Crystal	Case	Method	Remark	Result
monoclinic HfO2(-111) hydroxylated to 2.3 bridged and 2.3 terminal OH groups/nm²	O atom (in C9H17HfN2O3; bonded to H and O, and to Hf of the surface; donating an H bond to O) of the adsorbed product of the step O-Hf(C5H5)(NMe2)2* + O3 → O-Hf(C5H5)(NMe2)(NMeCH2-OOOH)* (earlier: HfCp(NMe2)3 binds at O-H and loses NMe2 as HNMe2), coverage 0.76 per nm²	PBEsol ΔSCF on r²SCAN+rVV10 geometries	its lab check passed, but had no case like this; the product may have lower forms; less sure, as electrons probably drifted into a level that the hole pulls down	O 1s binding energy (referenced to the vacuum level of the adsorbate-free surface, calibrated to one measured line) 538.04 eV; O 1s relative binding energy (substrate line set to zero) 2.69 eV
OH-terminated α-cristobalite SiO2(101) bearing 4.9 single Si–OH groups per square nanometer	surface O atom (bonded to H and Si, and to Al of the adsorbate; level with the adsorbate-free surface's top heavy atom) beside intact adsorbed Al(OiPr)3, coverage 0.61 per nm²	PBEsol ΔSCF on r²SCAN+rVV10 geometries	its lab check passed, but had no case like this	O 1s binding energy (referenced to the vacuum level of the adsorbate-free surface, calibrated to one measured line) 539.71 eV; O 1s relative binding energy (substrate line set to zero) 1.77 eV
a-Al2O3 with F coverage of 7.2 nm⁻²	O atom (bonded to H and C; donating an H bond to F) of intact adsorbed acetic acid, coverage 0.90 per nm²	r²SCAN ΔSCF on r²SCAN+rVV10 geometries	its lab check passed, but had no case like this; one small patch, and a learned potential made the glass; the surface is metastable, as it has a lower form	O 1s binding energy (referenced to the vacuum level of the adsorbate-free surface, calibrated to one measured line) 541.16 eV; O 1s relative binding energy (substrate line set to zero) 3.44 eV; initial-state component of the O 1s binding energy shift with respect to the substrate line 2.36 eV; O 1s XPS shift due to final-state effects, measured from the substrate's own peak 1.08 eV
H–Si(100)(2×1) with one Si–H bond per dimer atom	O atom (in C11H21O2; bonded to C, and to Si of the surface; accepting an H bond from O) of reacted 2,2,6,6-tetramethyl-3,5-heptanedione (enol) (turned into C11H21O2 (with H from the slab, on Si)), coverage 0.42 per nm²	r²SCAN ΔSCF on r²SCAN+rVV10 geometries	its lab check passed, but had no case like this; other products may be lower	O 1s binding energy (referenced to the vacuum level of the adsorbate-free surface, calibrated to one measured line) 536.35 eV
monoclinic HfO2(010) sandwiched between TiN(001) electrodes with an excess of 3.7 O atoms/nm²	mean line of the regular O atoms 3 to 5.5 Å from the metal in the monoclinic HfO2(010) in a stack	LAK ΔSCF on r²SCAN geometries	one small model of the interface; the oxide's binding energies are probably too high	XPS binding energy of O 1s with respect to the Fermi level, calibrated to a single experimental line 530.89 eV
hydroxylated hexagonal La2O3(0001), with 10.0 OH per nm²	surface O atom (bonded to H and 2 La; accepting an H bond from O; level with the surface's top heavy atom)	HSE06 ΔSCF on r²SCAN+rVV10 geometries	its lab check passed, but had no case like this; one of several forms of this termination; the surface is metastable, as it has a lower form; a little less sure, as it converged slowly	O 1s binding energy (referenced to the vacuum level, calibrated to one measured line) 534.12 eV
hydroxylated monoclinic ZrO2(-111), with 4.5 bridging OH per nm²	O atom (in ClMoO2; bonded to Mo, and to Zr of the surface; one of 2 alike) of the adsorbed product of the step O-H* + MoO2Cl2 → O-MoO2Cl* + HCl, coverage 0.75 per nm²	PBEsol ΔSCF on r²SCAN+rVV10 geometries	its lab check passed, but had no case like this; the product may have lower forms	O 1s binding energy (referenced to the vacuum level of the adsorbate-free surface, calibrated to one measured line) 535.56 eV; O 1s relative binding energy (substrate line set to zero) 0.73 eV
p(2×2)-O/Ir(111) (0.25 ML, fcc hollow)	surface O atom (bonded to 3 Ir, and to Si of the adsorbate; 0.2 Å above the adsorbate-free surface's top heavy atom) beside intact adsorbed SiH2I2, coverage 0.98 per nm²	PBEsol ΔSCF on r²SCAN+rVV10 geometries	its lab check passed, but had no case like this; at best metastable, as a reacted form is lower	Fermi-referenced O 1s XPS binding energy calibrated to a single measured peak 530.90 eV
a-SiO2 between two Ru(0001) contacts (1.1 extra O/nm²)	mean line of the regular O atoms 3 to 5.5 Å from the metal in the amorphous SiO2 in a stack	LAK ΔSCF on r²SCAN geometries	one small model of the interface; the oxide's binding energies are probably too high	XPS binding energy of O 1s with respect to the Fermi level, calibrated to a single experimental line 532.36 eV
a-SiO2 between two Mo(110) contacts (1.8 extra O/nm²)	O atom (bonded to 1 Si at 1.60 Å and 1 Mo at 1.95 Å with an angle of 151°; 2.0 Å into the amorphous SiO2 from the electrode's outer plane) in a stack	LAK ΔSCF on r²SCAN geometries	atoms' shifts narrowly missed their lab check; one small model of the interface; the stack has a lower, rebuilt form; the oxide's binding energies are probably too high	XPS binding energy of O 1s with respect to the Fermi level, calibrated to a single experimental line 530.44 eV
Mo(110)-(2×1) with 0.5 ML of O in threefold hollow sites	O atom (bonded to Ru, and to 3 Mo of the surface; one of 3 alike) of intact adsorbed RuO4, coverage 0.89 per nm²	PBEsol ΔSCF on r²SCAN+rVV10 geometries	its lab check passed, but had no case like this; partly dissociated, with a bond stretched by over 18%; at best metastable, as a reacted form is lower; a bond of the surface opens	Fermi-referenced O 1s XPS binding energy calibrated to a single measured peak 530.90 eV
hydroxylated anatase TiO2(001), with 4.7 terminal OH per nm²	surface O atom (bonded to Ti, and to Ti of the adsorbate; 0.3 Å below the adsorbate-free surface's top heavy atom) beside the adsorbed product of the step O-Ti(OiPr)3* + O3 → O-Ti(OiPr)2(OCMe2-OOOH)* (earlier: Ti(OiPr)4 binds at O-H and loses OiPr as iPrOH), coverage 0.78 per nm²	PBEsol ΔSCF on r²SCAN+rVV10 geometries	its lab check passed, but had no case like this; the real surface's full reconstruction is left out; the product may have lower forms	O 1s binding energy (referenced to the vacuum level of the adsorbate-free surface, calibrated to one measured line) 535.47 eV; O 1s relative binding energy (substrate line set to zero) -0.22 eV
InGaZnO4 (amorphous, bare surface)	surface O atom (bonded to Ga, Zn and In, and to Mg of the adsorbate; 1.7 Å below the adsorbate-free surface's top heavy atom) beside intact adsorbed MgCp2, coverage 0.86 per nm²	r²SCAN ΔSCF on r²SCAN+rVV10 geometries	its lab check passed, but had no case like this; one small patch, and a learned potential made the glass; partly dissociated, with a bond stretched by over 18%; at best metastable, as a reacted form is lower	O 1s binding energy (referenced to the vacuum level of the adsorbate-free surface, calibrated to one measured line) 536.19 eV; O 1s relative binding energy (substrate line set to zero) 0.15 eV; initial-state component of the O 1s binding energy shift with respect to the substrate line 0.08 eV; O 1s XPS shift due to final-state effects, measured from the substrate's own peak 0.07 eV
(010)-oriented monoclinic HfO2 between (110)-oriented tungsten electrodes with an additional 5.6 oxygen atoms per square nanometre	O atom (bonded to 4 Hf at 2.06 to 2.57 Å; 4.3 Å into the monoclinic HfO2(010) from the electrode's outer plane) in a stack	r²SCAN ΔSCF	atoms' shifts narrowly missed their lab check; one small model of the interface; the oxide's binding energies are probably too high	XPS binding energy of O 1s with respect to the Fermi level, calibrated to a single experimental line 531.08 eV
(2×2)-O_hcp/Ru(0001) at θ_O = 0.25	surface O atom (bonded to 2 Ru, and to Si of the adsorbate; 0.6 Å above the adsorbate-free surface's top heavy atom) beside intact adsorbed SiCl2, coverage 0.99 per nm²	r²SCAN ΔSCF on r²SCAN+rVV10 geometries	its lab check passed, but had no case like this; a bond of the surface opens	Fermi-referenced O 1s XPS binding energy calibrated to a single measured peak 529.92 eV